First-principles data

DFT-r2SCAN run on Pt5Cu6 (space group P1) finished: enthalpy of formation = -0.13 eV atom⁻¹